Calculations on the reaction CH2C* → CHC* + H* on Mo(321) with optB88-vdW//rev-vdW-DF2 (remark: the same calculation in rev-vdW-DF2 missed its lab check) yield a reaction barrier measured from the adsorbed reactant of 0.52 eV.

Calculations on gaseous Mo(NCMe)⁻ (sextet, anion of: (acetonitrile)molybdenum) with ωB97M-V//ωB97X-D3(BJ) (remark: the quartet is spin-contaminated, so the true gap may differ much; a ground state's spin is unsure) yield an electronic energy gap (quartet minus sextet) of -0.04 eV.

Calculations on a Zr-for-Zn substitution (Zr_Zn) in Ga1 In1 O4 Zn1 [R3m] (ordered cell, defect charge +2, defect density 1e20 cm⁻³, scattering by free carriers not included) with PBEsol (partly with r2SCAN force constants) + T-matrix and Boltzmann transport (remark: the same calculation in r2SCAN missed its lab check on dopants that give free carriers; the real, disordered material conducts heat much less well) yield an average mass-only phonon-defect scattering rate at 0.5 THz of 0.00089 ns⁻¹, an average mass-only phonon-defect scattering rate at 1 THz of 0.016 ns⁻¹, an average mass-only phonon-defect scattering rate at 1.5 THz of 0.10 ns⁻¹, an average mass-only phonon-defect scattering rate at 2 THz of 0.57 ns⁻¹, an average mass-only phonon-defect scattering rate at 3 THz of 10 ns⁻¹ and an average mass-only phonon-defect scattering rate at 4 THz of 16 ns⁻¹.

With HSE06 ΔSCF, we obtain for the mean line of the regular N atoms inside the amorphous Si3N4 in a stack of Si3N4 on polar Al0.25Ga0.75N surfaces (remark: one small model of the interface; includes this model's interface dipole) a core-level shift (CLS) of N 1s from its mean binding energy at interior sites of the Al0.25Ga0.75N of 0.16 eV.